Simulation summary

r2SCAN+rVV10 gives Rb2TeS3 (P21/c, #14) a mean Bader atomic volume of rubidium of 29.3 Å³, a mean Bader atomic volume of tellurium of 29.9 Å³ and a mean Bader atomic volume of sulfur of 38.6 Å³.

r²SCAN gives WMoRh2 (I4/mmm, #139) an atomic volume of 14.6 A^3/atom.

r²SCAN predicts that Pt2Ga5 (C2/c, #15) has an atomic volume of 17.2 A^3/atom.

r2SCAN+rVV10 gives CuTaTe3 (Pnma, #62) a ΔE_f of -0.32 eV atom⁻¹.

r²SCAN gives tetrabasic lead sulfate (Pb5O4(SO4)) a K/G of 1.82, a longitudinal sound velocity of 2.53 km/s, a shear-wave speed c_s of 1.43 km/s, a v_m of 1.59 km/s, a Debye temperature θ_D of 179 K and a minimum phonon thermal conductivity of 0.43 W m⁻¹ K⁻¹.

r2SCAN+rVV10 predicts that NbIr2Te6 (C2/m, #12) has an ε_2 at 3 eV excluding the intraband (Drude) term of 14 and an ε_2 at 5 eV excluding the intraband (Drude) term of 8.2.

r2SCAN+rVV10 predicts that Cs4Pa3PuS12 (Im-3m, #229) has a net spin moment of 0.00 Bohr magnetons per atom.

HSE06 gives KCoFe2Cl8 (P1, #1) a calculated smallest direct gap of 1.33 eV.

r²SCAN gives Au8Zn2Sn (C2/m, #12) an average interband ε₂ between 800 and 2500 nm of 55.

r²SCAN predicts that D022 TaAl3 has a L* of 78, an a* (CIELAB colour) of 2, a CIE b* of -3 and a C* value in CIELAB color space of 3.

r2SCAN shifted to the HSE06 gap predicts that CeMg4N4 (C2/m, #12) has a calculated onset energy in excess of the band gap E_g of 0.41 eV, a direct absorption onset at α = 10 μm⁻¹ of 2.91 eV, a direct-transition absorption coefficient α(589 nm) of 0.00 per μm and an ideal PCE at 0.5 μm absorber thickness (direct transitions only) of 8.1 %.

r²SCAN predicts that GeSe (Pmmn, #59) has a hole effective mass along the b axis of 0.068 mₑ, a c-axis hole effective mass of 0.14 mₑ and a m_h* (∥ a) of 0.18 mₑ.